| formula | space group | case | theory | result |
|---|---|---|---|---|
| Rb2NbCl6 | Fm-3m | S replacing Cl (S_Cl), 1 in every 24 substituted | DFT (r2SCAN) | substitutional energy 0.59 eV |
| CuAl4 | R-3m | - | DFT (LDA) | density of electronic states g(E) within roughly 0.2 eV on either side of the Fermi level 0.367 states/eV per atom |